In experiments on OsSbTe (arsenopyrite type, P21/c), the density is 10.96 g/cm³ (298 K, X-ray density). OsSbTe [P21/c] (no spin) was studied in DFT (PBE), where its mass per unit volume equals 10.58 g/cm³ and its crystal binding energy relative to isolated atoms equals 4.57 eV/atom.
the rubidium thorium selenide RbTh₂Se₆ [Immm, #71] was studied in DFT (r2SCAN), where its mass per unit volume equals 6.28 g/cm³, its crystal binding energy relative to isolated atoms equals 4.79 eV/atom and its electronic DOS g(EF) equals 0.08 per eV per atom.
As measured, Li2TiO3 (β, C2/c) has a density of 3.413 g/cm³ (ceramic, biphasic sample, nominal 20 mol% Li2TiO3 in Li4SiO4, XRD Rietveld refinement). lithium metatitanate (Li₂TiO₃) [C2/c, #15] was studied in DFT (PBE), where its mass per unit volume equals 2.86 g/cm³, its decomposition energy (negative if stable) equals -53 meV atom⁻¹ and its crystal binding energy relative to isolated atoms equals 5.63 eV/atom.
the rubidium mercury fluoride RbHgF₄ [I4₁/a, #88] was studied in DFT (r2SCAN), where its mass per unit volume equals 5.87 g/cm³ and its crystal binding energy relative to isolated atoms equals 2.70 eV/atom.
the potassium nickel oxide KNi₂O₄ [Pmmn, #59] was studied in r²SCAN+rVV10, where its mass per unit volume equals 4.27 g/cm³ and its crystal binding energy relative to isolated atoms equals 4.48 eV/atom.
Experimentally, Mo (Im-3m) has a density of 10.2 g/cm³ (cubic) and a cohesive energy of 6.88 eV per atom. bcc molybdenum was studied in DFT (PBE), where its mass per unit volume equals 10.09 g/cm³, its decomposition energy (negative if stable) equals 2 meV atom⁻¹, its crystal binding energy relative to isolated atoms equals 6.31 eV/atom and its electronic DOS g(EF) equals 0.61 per eV per atom.
the magnesium nickel silicide MgNi₂Si [Pmmn, #59] was studied in DFT (PBE), where its mass per unit volume equals 5.13 g/cm³, its decomposition energy (negative if stable) equals 114 meV atom⁻¹, its crystal binding energy relative to isolated atoms equals 4.29 eV/atom and its electronic DOS g(EF) equals 0.50 per eV per atom.
Within r²SCAN+rVV10, the Ba-Mg-Cd-Bi compound Ba₂MgCd₃Bi₄ [P4/nmm, #129] is found to have a mass per unit volume of 7.63 g/cm³, a decomposition energy (negative if stable) of 19 meV atom⁻¹, a crystal binding energy relative to isolated atoms of 2.63 eV/atom and an electronic DOS g(EF) of 0.037 per eV per atom.
Experimentally, As2Te3 (monoclinic, C2/m) has a density of 6.25 g/cm³. arsenic(III) telluride (As₂Te₃) [P1, #1] was studied in rev-vdW-DF2, where its mass per unit volume equals 6.04 g/cm³, its decomposition energy (negative if stable) equals 44 meV atom⁻¹ and its electronic DOS g(EF) equals 0.07 per eV per atom.
CaHF3 [Pna21] was studied in DFT (PBE), where its mass per unit volume equals 2.77 g/cm³, its decomposition energy (negative if stable) equals 36 meV atom⁻¹ and its crystal binding energy relative to isolated atoms equals 4.51 eV/atom.
Measurements on K2O (Fm-3m) find a cohesive energy of 2.7338 eV per atom (0 K). Measurements on K2O (cubic, Fm-3m) find a density of 2.32 g/cm³ (293 K, listed as specific gravity). K2O [P4/n] (no spin) was studied in DFT (r2SCAN), where its mass per unit volume equals 2.43 g/cm³ and its crystal binding energy relative to isolated atoms equals 2.65 eV/atom.
SrLaC3 [I213] was studied in DFT (r2SCAN), where its mass per unit volume equals 4.91 g/cm³, its crystal binding energy relative to isolated atoms equals 5.88 eV/atom and its electronic DOS g(EF) equals 0.28 per eV per atom.
the lanthanum tin telluride LaSnTe [I4/mmm, #139] was studied in DFT (PBE), where its mass per unit volume equals 6.74 g/cm³, its crystal binding energy relative to isolated atoms equals 4.36 eV/atom and its electronic DOS g(EF) equals 0.78 per eV per atom.
the rubidium lithium molybdenum chloride Rb₂LiMoCl₆ [P3̄m1, #164] was studied in r²SCAN+U+rVV10, where its mass per unit volume equals 3.17 g/cm³ and its decomposition energy (negative if stable) equals -23 meV atom⁻¹.
Within r²SCAN+rVV10, Sr₃Fe₂O₅Br₂ [I4/mmm, #139] is found to have a mass per unit volume of 5.16 g/cm³, a decomposition energy (negative if stable) of -23 meV atom⁻¹ and a crystal binding energy relative to isolated atoms of 5.21 eV/atom.
Within DFT (r2SCAN), K₃Ni₆Ge₂P₄ [Cm, #8] is found to have a mass per unit volume of 4.15 g/cm³, a crystal binding energy relative to isolated atoms of 3.93 eV/atom and an electronic DOS g(EF) of 0.304 per eV per atom.
Within DFT (r2SCAN), Ce2Sb [I4/mmm] is found to have a mass per unit volume of 7.19 g/cm³.
Within DFT (r2SCAN), the Li-Co-Rh compound LiCo₃Rh₄ [Im3̄m, #229] is found to have a mass per unit volume of 9.68 g/cm³, a decomposition energy (negative if stable) of 7 meV atom⁻¹, a crystal binding energy relative to isolated atoms of 4.76 eV/atom and an electronic DOS g(EF) of 0.58 per eV per atom.
Cd₂P₃I [C2/c, #15] was studied in r²SCAN+D4, where its mass per unit volume equals 5.16 g/cm³ and its decomposition energy (negative if stable) equals -8 meV atom⁻¹.
Within r²SCAN+rVV10, Be₂I₃Cl [C2, #5] is found to have a mass per unit volume of 4.02 g/cm³, a decomposition energy (negative if stable) of 34 meV atom⁻¹ and a crystal binding energy relative to isolated atoms of 3.12 eV/atom.
Within DFT (PBE), Gd₇O₃N₅ [Cm, #8] is found to have a mass per unit volume of 8.35 g/cm³, a decomposition energy (negative if stable) of 47 meV atom⁻¹ and a crystal binding energy relative to isolated atoms of 6.25 eV/atom.
the hafnium tungsten oxide Hf₂WO₆ [Cmmm, #65] was studied in DFT (r2SCAN), where its mass per unit volume equals 9.64 g/cm³, its crystal binding energy relative to isolated atoms equals 7.28 eV/atom and its electronic DOS g(EF) equals 0.053 per eV per atom.
Within DFT (r2SCAN), the cobalt iron vanadium oxide CoFeVO₄ [Cm, #8] is found to have a mass per unit volume of 5.23 g/cm³, a decomposition energy (negative if stable) of 16 meV atom⁻¹ and a crystal binding energy relative to isolated atoms of 5.53 eV/atom.
As measured, CaTiO3 (perovskite, Pnma) has a density of 4.03 g/cm³ (293 K). Within DFT (r2SCAN), calcium titanium oxide (CaTiO₃) [R3c, #161] is found to have a mass per unit volume of 3.98 g/cm³, a decomposition energy (negative if stable) of 10 meV atom⁻¹ and a crystal binding energy relative to isolated atoms of 6.50 eV/atom.